DFT results

HSE06 hybrid DFT predicts that an antimony substitutional on tin (SbSn) in Ba2Ir2BSn2 (C2/m) (1 in every 8 substituted) has a density of states within about 0.4 eV of the Fermi level of 0.317 states/eV per atom.

r²SCAN+rVV10 predicts that Sr2TcO4(001) surface (I4/mmm) (12.8 Å thick) (remark: doubtful: it includes the strain energy of another functional's geometry) has a surface energy of 0.98 J/m².